First-principles data

Compound, Case, Functional, Remark, Result
"SiH3Cl* → SiH3* + Cl* step on Si-terminated CoSi2(111) at an N,N'-diisopropylacetamidinate (iPr-amd) precoverage of 1.3 nm⁻²", "1.49 nm² cell, iPr-amd: N,N'-diisopropylacetamidinate", RPBE//rev-vdW-DF2, "the reactant is unbound in this method, so this means little", activation barrier relative to the adsorbed reactant 1.43 eV
AlHI* → AlI* + H* on Al/Cu-terminated θ-CuAl2(101), -, r2SCAN+rVV10//rev-vdW-DF2, the same calculation in rev-vdW-DF2 missed its lab check; the saddle has no imaginary mode on a rigid slab, activation barrier relative to the adsorbed reactant 0.26 eV
MoI4* → MoI3* + I* on Mo(110) already carrying 14.3 × 10¹⁴ Al adatoms/cm², in-plane cell area 1.12 nm², rev-vdW-DF2, this method missed its lab check on clean surfaces' barriers, "activation barrier relative to the adsorbed reactant 0.29 eV; Ea,app (from the gas-phase reactant) -4.23 eV"
surface reaction BF3_ads → BF2_ads + F_ads on single-crystal Ir(100), -, optB88-vdW//rev-vdW-DF2, the same calculation in rev-vdW-DF2 missed its lab check, "activation barrier relative to the adsorbed reactant 0.69 eV; Ea,app (from the gas-phase reactant) 0.42 eV"
the reaction CH3CH2I* → C2H5* + I* on Ru(0001) precovered with 1.3 cod per nm², "1.59 nm² cell, cod: 1,5-cyclooctadiene", r2SCAN+rVV10//rev-vdW-DF2, the same calculation in rev-vdW-DF2 missed its lab check on clean surfaces' barriers; further bonds break past the saddle, activation barrier relative to the adsorbed reactant 0.12 eV; activation barrier for the back reaction starting from separately adsorbed products 1.90 eV
the reaction RhCl(PF3)2* → Rh(PF3)2* + Cl* on Rh(111) precovered with 7.6 CO per nm², 1.57 nm² cell, r2SCAN+rVV10//rev-vdW-DF2, the same calculation in rev-vdW-DF2 missed its lab check on clean surfaces' barriers; the slab's lower magnetic state isn't used, "activation barrier relative to the adsorbed reactant 0.16 eV; Ea,app (from the gas-phase reactant) -2.96 eV; change in transition-state energy from the clean surface, with both energies relative to the gas 0.70 eV"
reaction Al(N(CH3)2)2I* → Al(N(CH3)2)I* + N(CH3)2* on Al/Cu-terminated η2-CuAl(001) (axes b < c < a), -, rev-vdW-DF2, "this method missed its lab check; the barrier may be too low, as DFT didn't follow the whole path", "activation barrier relative to the adsorbed reactant 1.08 eV; Ea,app (from the gas-phase reactant) -2.18 eV"
the reaction cyclo[C(CH3)N(CH3)SiH2N(CH3)]* → cyclo[C(CH3)N(CH3)SiHN(CH3)]* + H* on Ni/Si-terminated NiSi(010) (axes b < a < c), -, optB88-vdW//rev-vdW-DF2, the same calculation in rev-vdW-DF2 missed its lab check, activation barrier relative to the adsorbed reactant 0.30 eV
dissociation of adsorbed CH3NC(CH2)N into adsorbed CH2CN and CH3N on the Al-terminated NiAl(100) surface, -, rev-vdW-DF2, this method missed its lab check, activation barrier relative to the adsorbed reactant 1.21 eV
decomposition of SiClCH3* into SiCH3* and Cl* over the Mo/Si-terminated (110) facet of MoSi2 in its tetragonal phase, -, r2SCAN+rVV10//rev-vdW-DF2, the same calculation in rev-vdW-DF2 missed its lab check, activation barrier relative to the adsorbed reactant 0.03 eV
the reaction RuH2(PF3)4* → RuH(PF3)4* + H* on Al-terminated RuAl(100) precovered with 13.6 H per nm², 1.61 nm² cell, rev-vdW-DF2, "this method missed its lab check on clean surfaces' barriers; an adsorbed state may be short-lived; it may split as it lands; only an estimate, as no saddle converged", activation barrier relative to the adsorbed reactant 0.06 eV